Calculated properties

We ran ωB97M-V/SMD//B3LYP-D4 on the aqueous cleavage of the Si-O bond of Si(NH2)3-OSiH3 (a cluster model of silicon oxynitride) by HO2⁻ (keeping its O-O bond) (with 3 extra explicit water molecules and 1 M etchant, via an associative route) (remark: this method missed its lab check; probably overstates the barrier, as another protonated group would leave first) and found that its Gibbs energy of activation at 25 °C taken as the largest increase from the reactants or any preceding minimum is 67.3 kJ mol⁻¹, its per-bond log10 TST rate (rate in s⁻¹) for 1 M etchant at T = 25 °C is 1.0 and its dilute-limit log k at 25 °C (k = second-order Eyring rate constant per bond in M⁻¹ s⁻¹) is 3.2. We ran r2SCAN-D4/SMD//B3LYP-D4 on Ti–O bond scission in Ti(OH)2F-OTi(OH)3, a molecular model of TiO2, via acidic hydrolysis with H3O⁺ in water (hydrolysis in 1 M etchant with 3 extra explicit solvent waters) (remark: this method missed its lab check; the metal has fewer neighbors than in many solids, so may react far more easily than its film; the metal may hold too few waters; ωB97M-V's barriers on metals are below measured ones; forms with a further bridge, which can be much lower, were left out) and found that its Gibbs energy of activation at 25 °C taken as the largest increase from the reactants or any preceding minimum is 54.3 kJ mol⁻¹ and its per-bond log10 TST rate (rate in s⁻¹) for 1 M etchant at T = 25 °C is 3.3. We ran r2SCAN-D4/SMD//B3LYP-D4 on Si–C bond cleavage in the low-k organosilicate cluster model Si(OSiH3)(OH)2–CH3 by two HF molecules in aqueous solution (3 additional explicit water molecules, 1 M preassociated etchant, associative pathway) (remark: this method missed its lab check) and found that its Gibbs energy of activation at 25 °C taken as the largest increase from the reactants or any preceding minimum is 151.3 kJ mol⁻¹ and its lg(k/s⁻¹) per bond from Eyring theory at 25 °C and c(preassociated etchant) = 1 mol/L is -13.7. We ran LC-ωPBE-D3(BJ)/SMD//B3LYP-D4 on Si-Si bond oxidation by H2O2 in water (silicon cluster model Si(SiH3)(OH)2-SiH3) (multistep oxidation in 1 M etchant with 4 extra explicit solvent waters) (remark: this method missed its lab check) and found that its Gibbs energy of activation at 25 °C taken as the largest increase from the reactants or any preceding minimum is 108.8 kJ mol⁻¹ and its per-bond log10 TST rate (rate in s⁻¹) for 1 M etchant at T = 25 °C is -6.3. We ran LC-ωPBE-D3(BJ)/SMD//B3LYP-D4 on the aqueous oxidation of the Si-Sb bond of SiH2(OH)-SbH2 (a cluster model of antimony-doped silicon) by H2O2 with HCl (3 more H2O in the explicit shell, preassociated etchant at 1 mol/L, alternative to the lowest route, oxidation via several elementary steps) (remark: this method missed its lab check; rough, as a constrained structure stands in for a saddle) and found that its Gibbs energy of activation at 25 °C taken as the largest increase from the reactants or any preceding minimum is 113.7 kJ mol⁻¹. When the aqueous cleavage of the Si-C bond of SiF3-CH2SiH3 (a cluster model of SiC or SiCO) by HF with H3O⁺ (3 additional explicit water molecules, 1 M preassociated etchant, associative pathway) is calculated with r2SCAN-D4/SMD//B3LYP-D4 (remark: this method missed its lab check), the Gibbs energy of activation at 25 °C taken as the largest increase from the reactants or any preceding minimum is 139.3 kJ mol⁻¹ and the lg(k/s⁻¹) per bond from Eyring theory at 25 °C and c(preassociated etchant) = 1 mol/L is -11.6. When aqueous-phase Si–O bond scission by H3PO4 + H3O⁺ in the SiO2 model cluster Si(OH)2F-OSiH3 (3 additional explicit water molecules, 1 M preassociated etchant, alternative associative pathway, not the lowest path found) is calculated with ωB97M-V/C-PCM//B3LYP-D4 (remark: this method missed its lab check), the Gibbs energy of activation at 25 °C taken as the largest increase from the reactants or any preceding minimum is 92.0 kJ mol⁻¹. We ran PBE0-D3(BJ)/SMD//B3LYP-D4 on the aqueous cleavage of the Sc-N bond of ScCl2(H2O)-NHSc(OH)2(H2O) (a cluster model of ScN) by H3PO4 (3 further explicit waters, etchant at 1 mol/L, an alternative to the lowest path found, a path on which the metal first binds the new group) (remark: this method missed its lab check; the metal has fewer neighbors than in many solids, so may react far more easily than its film; the metal may hold too few waters; ωB97M-V's barriers on metals are below measured ones; forms with a further bridge, which can be much lower, were left out) and found that its Gibbs energy of activation at 25 °C taken as the largest increase from the reactants or any preceding minimum is 71.1 kJ mol⁻¹. When the aqueous cleavage of the Si-O bond of Si-OH at a corner of the cube Si8O12, whose other corners bear H (a cluster model of SiO2) by HF (microsolvated by 3 extra waters, 1 mol/L etchant, associative route, not the most favorable path found) is calculated with ωB97M-V/C-PCM//B3LYP-D4 (remark: this method missed its lab check), the Gibbs energy of activation at 25 °C taken as the largest increase from the reactants or any preceding minimum is 78.0 kJ mol⁻¹. We ran ωB97M-V/SMD//B3LYP-D4 on the aqueous cleavage of the Si-Si bond of SiH(SiH3)2-SiH3 (a cluster model of silicon) by water (4 further explicit waters, in pure water, an alternative to the lowest path found, associative path) (remark: this method missed its lab check) and found that its Gibbs energy of activation at 25 °C taken as the largest increase from the reactants or any preceding minimum is 149.2 kJ mol⁻¹. When aqueous peracetic acid–HF oxidation of the Si–H bond of SiH2(GeH3)–H as a molecular model of SiGe (alternative pathway (not the lowest found), one-step oxidation, +3 explicit H2O, 1 M etchant preassociated) is calculated with ωB97M-V/C-PCM//B3LYP-D4 (remark: this method missed its lab check), the Gibbs energy of activation at 25 °C taken as the largest increase from the reactants or any preceding minimum is 148.4 kJ mol⁻¹. When the aqueous cleavage of the Si-O bond of Si(OH)3-OB(OH)3⁻ (a cluster model of borosilicate glass) by HF with HCl (3 further explicit waters, etchant at 1 mol/L, its parts already together, associative path) is calculated with LC-ωPBE-D3(BJ)/SMD//B3LYP-D4 (remark: this method missed its lab check), the Gibbs energy of activation at 25 °C taken as the largest increase from the reactants or any preceding minimum is 45.6 kJ mol⁻¹ and the lg(k/s⁻¹) per bond from Eyring theory at 25 °C and c(preassociated etchant) = 1 mol/L is 4.8. We ran ωB97M-V/SMD//B3LYP-D4 on H3PO4 attack on a Si(OH)3-OSiH3 cluster representing SiO2 with Si–O bond rupture in aqueous medium (with 2 extra explicit water molecules and 1 M etchant, via an associative route) (remark: this method missed its lab check) and found that its Gibbs energy of activation at 25 °C taken as the largest increase from the reactants or any preceding minimum is 64.4 kJ mol⁻¹, its per-bond log10 TST rate (rate in s⁻¹) for 1 M etchant at T = 25 °C is 1.5 and its dilute-limit log k at 25 °C (k = second-order Eyring rate constant per bond in M⁻¹ s⁻¹) is 1.5. We ran ωB97M-V/C-PCM//B3LYP-D4 on the aqueous cleavage of the Si-Si bond of Si(OH)3-Si(SiH3)3 (a cluster model of silicon) by HF (3 further explicit waters, etchant at 1 mol/L, associative path) (remark: this method missed its lab check) and found that its Gibbs energy of activation at 25 °C taken as the largest increase from the reactants or any preceding minimum is 62.9 kJ mol⁻¹ and its per-bond log10 TST rate (rate in s⁻¹) for 1 M etchant at T = 25 °C is 1.8. We ran ωB97M-V/C-PCM//B3LYP-D4 on Si–Si bond scission by HF2⁻ in water for the silicon model cluster SiF3–SiH2F (with 3 extra explicit water molecules and 1 M etchant, via an associative route) (remark: this method missed its lab check) and found that its Gibbs energy of activation at 25 °C taken as the largest increase from the reactants or any preceding minimum is 60.2 kJ mol⁻¹ and its per-bond log10 TST rate (rate in s⁻¹) for 1 M etchant at T = 25 °C is 2.3. We ran r2SCAN-D4/SMD//B3LYP-D4 on the aqueous cleavage of the Si-O bond of Si(CH2CH2CF3)(CH3)2-OSiH3 (a cluster model of a silylated oxide or low-k film) by F⁻ (3 further explicit waters, etchant at 1 mol/L, associative path) (remark: this method missed its lab check) and found that its Gibbs energy of activation at 25 °C taken as the largest increase from the reactants or any preceding minimum is 87.4 kJ mol⁻¹ and its per-bond log10 TST rate (rate in s⁻¹) for 1 M etchant at T = 25 °C is -2.5. We ran r2SCAN-D4/SMD//B3LYP-D4 on HF attack on an InCl2(H2O)-SbH2 cluster representing InSb with In–Sb bond rupture in aqueous medium (3 additional explicit waters, etchant concentration 1 mol L⁻¹, via initial coordination of the entering ligand to the metal, not the lowest route located) (remark: this method missed its lab check; the vibrations don't confirm a saddle; the metal has fewer neighbors than in many solids, so may react far more easily than its film; the metal may hold too few waters; ωB97M-V's barriers on metals are below measured ones) and found that its Gibbs energy of activation at 25 °C taken as the largest increase from the reactants or any preceding minimum is 96.1 kJ mol⁻¹. When the splitting of the Hf–N bond of Hf(OH)3-NHHf(OH)3 (a molecular model of the oxidised surface of hafnium nitride) on reaction with H3PO4 in water (3 additional explicit waters, etchant concentration 1 mol L⁻¹, via initial coordination of the entering ligand to the metal, not the lowest route located) is calculated with ωB97M-V/C-PCM//B3LYP-D4 (remark: this method missed its lab check; the metal has fewer neighbors than in many solids, so may react far more easily than its film; the metal may hold too few waters; ωB97M-V's barriers on metals are below measured ones; forms with a further bridge, which can be much lower, were left out), the Gibbs energy of activation at 25 °C taken as the largest increase from the reactants or any preceding minimum is 95.5 kJ mol⁻¹. We ran ωB97M-V/SMD//B3LYP-D4 on F⁻-induced Si–Ge bond scission in the SiGe model cluster SiH2(GeH3)-GeH3 in water (1 further explicit water, etchant at 1 mol/L, associative path) (remark: this method missed its lab check; with so few waters the barrier may be far off; ωB97M-V's barriers for Ge and SiGe are far above those from measured etch rates) and found that its Gibbs energy of activation at 25 °C taken as the largest increase from the reactants or any preceding minimum is 39.8 kJ mol⁻¹, its per-bond log10 TST rate (rate in s⁻¹) for 1 M etchant at T = 25 °C is 5.8 and its dilute-limit log k at 25 °C (k = second-order Eyring rate constant per bond in M⁻¹ s⁻¹) is 5.8. When aqueous-phase oxidation by the HO2⁻ anion of the Ge–H bond in SiGe modeled as a Ge(SiH3)2(OH)–H cluster (alternative path (not the lowest found) via multi-step oxidation, 3 extra explicit waters, 1 M etchant) is calculated with PBE0-D3(BJ)/SMD//B3LYP-D4 (remark: this method missed its lab check; rough, as a constrained structure stands in for a saddle; ωB97M-V's barriers for Ge and SiGe are far above those from measured etch rates), the Gibbs energy of activation at 25 °C taken as the largest increase from the reactants or any preceding minimum is 106.7 kJ mol⁻¹. When HCl attack on a Sc(OH)2(H2O)-OSc(OH)2(H2O) cluster representing Sc2O3 with Sc–O bond rupture in aqueous medium (explicit solvation by 3 extra waters, 1 molar etchant in preassociated form, bond from metal to entering group formed first) is calculated with r2SCAN-D4/SMD//B3LYP-D4 (remark: this method missed its lab check; the metal has fewer neighbors than in many solids, so may react far more easily than its film; the metal may hold too few waters; ωB97M-V's barriers on metals are below measured ones; forms with a further bridge, which can be much lower, were left out), the Gibbs energy of activation at 25 °C taken as the largest increase from the reactants or any preceding minimum is 39.6 kJ mol⁻¹ and the lg(k/s⁻¹) per bond from Eyring theory at 25 °C and c(preassociated etchant) = 1 mol/L is 5.9. When the aqueous-phase oxidation of Si(SiH3)(OH)2-SiH3 (a model cluster for silicon) by HO2⁻ at the Si-Si bond (additional explicit waters: none, etchant: 1 mol/L, oxidation mechanism: stepwise) is calculated with ωB97M-V/C-PCM//B3LYP-D4 (remark: this method missed its lab check; with so few waters the barrier may be far off), the Gibbs energy of activation at 25 °C taken as the largest increase from the reactants or any preceding minimum is 23.6 kJ mol⁻¹ and the per-bond log10 TST rate (rate in s⁻¹) for 1 M etchant at T = 25 °C is 8.7. We ran DLPNO-CCSD(T)/CBS//B3LYP-D4 plus ωB97M-V/SMD solvation on the aqueous cleavage of the Si-N bond of Si(NH2)2(OH)-NHSiH3 (a cluster model of silicon nitride) by acid hydrolysis with H3O⁺ (2 further explicit waters, etchant at 1 mol/L, an alternative to the lowest path found, associative path) (remark: this method missed its lab check; the vibrations don't confirm a saddle; ωB97M-V's Si-N barriers are far below those from measured etch rates) and found that its Gibbs energy of activation at 25 °C taken as the largest increase from the reactants or any preceding minimum is 81.8 kJ mol⁻¹. We ran ωB97M-V/SMD//B3LYP-D4 on the aqueous cleavage of the Si-N bond of Si(NHSiH3)2(NH2)-NH2 (a cluster model of silicon nitride) by H2PO4⁻ (3 further explicit waters, etchant at 1 mol/L, associative path) (remark: this method missed its lab check; ωB97M-V's Si-N barriers are far below those from measured etch rates) and found that its Gibbs energy of activation at 25 °C taken as the largest increase from the reactants or any preceding minimum is 33.3 kJ mol⁻¹, its per-bond log10 TST rate (rate in s⁻¹) for 1 M etchant at T = 25 °C is 7.0 and its dilute-limit log k at 25 °C (k = second-order Eyring rate constant per bond in M⁻¹ s⁻¹) is 7.0.